K<sub>3</sub>Mn<sub>4</sub>Co<sub>4</sub>As<sub>7</sub> (No. 123)
functional: r2SCAN
energy of formation: -0.43 eV/atom

NaSnPS (No. 24)
functional: r2SCAN+rVV10
energy of formation: -0.52 eV/atom

Ba3BeS4 (I-43m)
functional: PBE
energy of formation: -1.63 eV/atom

PbLa<sub>4</sub>I<sub>5</sub> (No. 12)
functional: r2SCAN
energy of formation: -1.44 eV/atom

Cr4GeS8 (F-43m)
functional: r2SCAN
energy of formation: -0.88 eV/atom

Na<sub>2</sub>TiF<sub>6</sub> (No. 150)
functional: r2SCAN
energy of formation: -3.47 eV/atom

ordered Sr<sub>0.5</sub>Ca<sub>0.5</sub>F<sub>2</sub> (No. 123)
functional: r2SCAN
energy of formation: -4.23 eV/atom

Ti3TaNb6 (P4mm)
functional: PBE
energy of formation: 0.05 eV/atom

K<sub>2</sub>NaS<sub>3</sub> (No. 38)
functional: r2SCAN+rVV10
energy of formation: -1.06 eV/atom

Sc<sub>3</sub>Ni<sub>3</sub>Ga<sub>2</sub>Si (No. 189)
functional: r2SCAN
energy of formation: -0.67 eV/atom

PrMnCo<sub>4</sub> (No. 187)
functional: r2SCAN
energy of formation: -0.03 eV/atom

K<sub>5</sub>TlP<sub>2</sub>S (No. 44)
functional: r2SCAN+rVV10
energy of formation: -0.63 eV/atom

CsTlCl2 (Fm-3m)
functional: r2SCAN+rVV10
energy of formation: -1.75 eV/atom

Ag<sub>2</sub>BiF<sub>7</sub> (No. 15)
functional: r2SCAN+rVV10
energy of formation: -1.77 eV/atom

CoMoCl<sub>5</sub> (No. 67)
functional: r2SCAN+U+rVV10
energy of formation: -1.12 eV/atom

Mg<sub>2</sub>NiCu (No. 225)
functional: PBE
energy of formation: -0.11 eV/atom

GdScBe<sub>2</sub>Si<sub>2</sub> (No. 164)
functional: r2SCAN
energy of formation: -0.64 eV/atom

Li<sub>3</sub>MgPd<sub>4</sub>Bi<sub>2</sub> (No. 160)
functional: r2SCAN
energy of formation: -0.44 eV/atom

Sm<sub>2</sub>Mg<sub>5</sub>Ni<sub>2</sub>Cd (No. 38)
functional: r2SCAN
energy of formation: -0.19 eV/atom

CuMn2F6 (P21/c)
functional: r2SCAN
energy of formation: -2.54 eV/atom

RbScO2 (P63/mmc)
functional: PBE
energy of formation: -2.65 eV/atom

ferroelectric NaNO<sub>2</sub>
functional: r2SCAN+rVV10
energy of formation: -0.98 eV/atom
experiment: formation enthalpy = -358.7 kJ/mol, or -0.9294 eV/atom (298 K)

TlCl (No. 63)
functional: HSE06+D3
energy of formation: -1.09 eV/atom
experiment: TlCl (Pm-3m): formation enthalpy = -49.37 kcal/mol (298 K)

AgNdS<sub>2</sub> (No. 14)
functional: PBE
energy of formation: -1.31 eV/atom